Al2Ni3Co2 [No. 12], (001) face, 11.2 Å film; DFT-PBEsol; ⟨dNN⟩ 2.368 angstrom; film thickness measured between the outermost atomic centers 10.11 angstrom; shortest interatomic distance 2.321 angstrom
CdPb2S3 [No. 44], (100) face, 10.6 Å film; DFT-r2SCAN; ⟨dNN⟩ 2.658 angstrom; film thickness measured between the outermost atomic centers 8.273 angstrom; shortest interatomic distance 2.466 angstrom
LaBaSi2 [No. 63], (100) face, 9.1 Å film; DFT-r2SCAN; ⟨dNN⟩ 2.804 angstrom; film thickness measured between the outermost atomic centers 7.575 angstrom; shortest interatomic distance 2.342 angstrom
ZnRhRuTi, (110) surface slab, about 9 Å thick, with Ag for the outermost Rh; DFT-PBEsol; ⟨dNN⟩ 2.530 angstrom; thickness excluding van der Waals radii 6.915 angstrom; nearest-neighbour separation between a substitutional atom and the host film 2.591 angstrom
Ag3Pt [No. 221], (311) face, 7.3 Å film; DFT-r2SCAN; ⟨dNN⟩ 2.763 angstrom; film thickness measured between the outermost atomic centers 6.045 angstrom; shortest interatomic distance 2.737 angstrom
Sn2ZnBeAs4 [No. 121], (100) face, 14.4 Å film; DFT-r2SCAN; ⟨dNN⟩ 2.393 angstrom; film thickness measured between the outermost atomic centers 13.49 angstrom; shortest interatomic distance 2.266 angstrom
WYN3 [No. 15], (001) face, 5.8 Å film; DFT-r2SCAN; ⟨dNN⟩ 1.937 angstrom; film thickness measured between the outermost atomic centers 4.666 angstrom; shortest interatomic distance 1.771 angstrom
AgSr4 [No. 87], (001) face, 8.1 Å film; DFT-r2SCAN; ⟨dNN⟩ 3.340 angstrom; film thickness measured between the outermost atomic centers 6.195 angstrom; shortest interatomic distance 3.242 angstrom
Bi4Pt2Rh [No. 12], (001) face, 18.2 Å film; DFT-r2SCAN; ⟨dNN⟩ 2.722 angstrom; film thickness measured between the outermost atomic centers 17.50 angstrom; shortest interatomic distance 2.653 angstrom
AgAlClBr3 [P1]; DFT-HSE06; ⟨dNN⟩ 2.322 angstrom; mean bond length at the Al site for 4-fold coordination 2.272 angstrom
In4PAsSb2 [P3m1], (11-20) surface, 8.8 Å film; DFT-r2SCAN; ⟨dNN⟩ 2.656 angstrom; film thickness measured between the outermost atomic centers 7.639 angstrom; shortest interatomic distance 2.497 angstrom
Pd2PtZr [No. 63], (001) face, 6.9 Å film; DFT-r2SCAN; ⟨dNN⟩ 2.748 angstrom; film thickness measured between the outermost atomic centers 4.642 angstrom; shortest interatomic distance 2.709 angstrom
Sn4Rh3 [No. 12], (100) face, 18.8 Å film; DFT-r2SCAN; ⟨dNN⟩ 2.645 angstrom; film thickness measured between the outermost atomic centers 17.61 angstrom; shortest interatomic distance 2.582 angstrom
ordered WS1.5Se0.5 [No. 7], 2D sheet, 1 layer; HSE06+D3; ⟨dNN⟩ 2.411 angstrom; thickness excluding van der Waals radii 3.274 angstrom; lattice constant a 5.501 angstrom; unit cell dimension b 6.350 angstrom
tetragonal silver tantalate, (100) face, 11.0 Å film; DFT-HSE06; ⟨dNN⟩ 2.005 angstrom; film thickness measured between the outermost atomic centers 10.45 angstrom; shortest interatomic distance 1.821 angstrom
GaPd [No. 198], (001) face, 14.6 Å film; DFT-r2SCAN; ⟨dNN⟩ 2.547 angstrom; film thickness measured between the outermost atomic centers 12.88 angstrom; shortest interatomic distance 2.510 angstrom